| compound | symmetry | case | method | remark | result |
|---|---|---|---|---|---|
| SrTa2SO5 | Cm | - | HSE06 | doubtful | hole effective mass mh* harmonically averaged over directions 4.323 m0 |
| BaSr2Ga3Sn3H3 | R3 | - | MS0 | - | hole effective mass mh* harmonically averaged over directions 0.048 m0 |
| Al₂GaP₂N | Imm2 | - | r2SCAN | - | hole effective mass mh* harmonically averaged over directions 0.353 m0 |
| NbCsO₃ | P4mm | - | AM05 | doubtful | hole effective mass mh* harmonically averaged over directions 1.615 m0 |
| Zn₃BeTe₂S₂ | C2 | - | r²SCAN+D3(BJ) | - | hole effective mass mh* harmonically averaged over directions 0.380 m0 |
| Ta₂SrS₆ | P3̄1m | - | r2SCAN | - | hole effective mass mh* harmonically averaged over directions 0.686 m0; highest phonon frequency at q = 0 for the cell used in the calculation 391.3 cm⁻¹ |
| ZnCdBe₂Te₄ | I4̄ | - | r2SCAN | - | hole effective mass mh* harmonically averaged over directions 0.285 m0 |
| MnSrCs₂I₂Br₄ | I4/mmm | - | HSEsol | - | hole effective mass mh* harmonically averaged over directions 0.718 m0; highest phonon frequency at q = 0 for the cell used in the calculation 173.7 cm⁻¹; maximum local spin moment 4.623 μ_B |
| TaBa₂ScO₆ | Amm2 | - | TASK | doubtful | hole effective mass mh* harmonically averaged over directions 1.705 m0 |
| Na2ScSbTe4 | P2/m | - | r2SCAN | - | hole effective mass mh* harmonically averaged over directions 0.282 m0 |
| Cs4Zn2SnSi | Amm2 | - | r2SCAN | - | hole effective mass mh* harmonically averaged over directions 0.733 m0; highest phonon frequency at q = 0 for the cell used in the calculation 335.6 cm⁻¹; mixing energy relative to Cs₂ZnSi and Cs₂ZnSn in the Cmcm structure -2.898 meV per atom |
| Sr₆SeSTe₄ | C2/m | - | r2SCAN | - | hole effective mass mh* harmonically averaged over directions 0.439 m0; highest phonon frequency at q = 0 for the cell used in the calculation 193.8 cm⁻¹; mixing energy relative to Sr₃SeTe₂ and Sr₃STe₂ in the P3̄m1 structure 1.119 meV per atom |
| FeMg₂H₆ | Fm3̄m | under an applied pressure of 20 GPa | r2SCAN | doubtful | hole effective mass mh* harmonically averaged over directions 7.229 m0 |
| CdPb₄TeSe₄ | I4/m | - | PBEsol | doubtful: the gap is so narrow that the bands may be inverted | hole effective mass mh* harmonically averaged over directions 0.258 m0 |
| K₂HSCl | P2₁/m | - | PBEsol | doubtful | hole effective mass mh* harmonically averaged over directions 1.819 m0 |
| Cd₃PCl₃ | Pm | - | WC | - | hole effective mass mh* harmonically averaged over directions 0.345 m0 |
| ZrHfN₂O | I4mm | - | LDA | doubtful | hole effective mass mh* harmonically averaged over directions 0.575 m0 |
| AlKSeS | C2 | - | WC | doubtful | hole effective mass mh* harmonically averaged over directions 2.109 m0 |
| CaSrBa₂Te₄ | P2/m | - | r2SCAN | - | hole effective mass mh* harmonically averaged over directions 0.420 m0 |
| Li₂Na₃I₅ | Imm2 | - | LDA | doubtful | hole effective mass mh* harmonically averaged over directions 0.985 m0 |
| AuScBa₂O₆ | Fm3̄m | - | PBEsol | - | hole effective mass mh* harmonically averaged over directions 2.725 m0; G_VRH 87.58 GPa; polycrystalline Young's modulus (Hill) 220.3 GPa; C11 278.9 GPa; C12 88.10 GPa |
| YGaV2O8 | I-4 | - | r²SCAN+D3(BJ)-ATM | - | hole effective mass mh* harmonically averaged over directions 1.809 m0 |
| SnLi₂K₂Te₄ | Fmm2 | - | r²SCAN+D3(BJ)-ATM | - | hole effective mass mh* harmonically averaged over directions 0.705 m0 |
| Ba3SeTe2 | Immm | - | PBEsol | - | hole effective mass mh* harmonically averaged over directions 0.400 m0; G_VRH 19.23 GPa; polycrystalline Young's modulus (Hill) 48.60 GPa; isotropic Poisson ratio (VRH) 0.264; speed of sound (longitudinal, polycrystalline) 3.386 km/s |
| MgAl2Se4 | Fd-3m | - | SCAN | - | hole effective mass mh* harmonically averaged over directions 0.639 m0 |
| SnAuAgO₂ | C2/c | - | PBEsol | - | hole effective mass mh* harmonically averaged over directions 0.396 m0; G_VRH 17.89 GPa; polycrystalline Young's modulus (Hill) 49.14 GPa; highest phonon frequency at q = 0 for the cell used in the calculation 539.3 cm⁻¹; isotropic Poisson ratio (VRH) 0.373; speed of sound (longitudinal, polycrystalline) 3.086 km/s |
| YTeH | P6₃/mmc | - | LDA | - | hole effective mass mh* harmonically averaged over directions 0.201 m0 |
| K4SeTe | R-3m | - | PBEsol | doubtful: two programs disagree under PBEsol | hole effective mass mh* harmonically averaged over directions 3.227 m0 |
| Ag₂MgSiS₄ | I4̄ | - | PBEsol | - | hole effective mass mh* harmonically averaged over directions 1.097 m0; G_VRH 17.77 GPa; polycrystalline Young's modulus (Hill) 49.00 GPa; C11 83.28 GPa; C12 59.39 GPa |
| Al₃As₂Sb | P3m1 | - | LDA | - | hole effective mass mh* harmonically averaged over directions 0.265 m0 |
| Rb4Sn3GeSb2Bi2 | Cm | - | HISS | - | hole effective mass mh* harmonically averaged over directions 0.275 m0; mixing energy relative to Rb₂Sn₂SbBi and Rb₂Ge₂SbBi in the P3m1 structure 9.660 meV per atom |
| CaIn2PbBr6 | R3 | - | r2SCAN | - | hole effective mass mh* harmonically averaged over directions 2.510 m0 |